First-principles data

DFT-r2SCAN gives a (100) surface slab of SrPdZnSn2 (about 9 Å thick (on the ordered crystal's own axes), with Pt for the outermost Pd) a work function φ of 3.89 eV.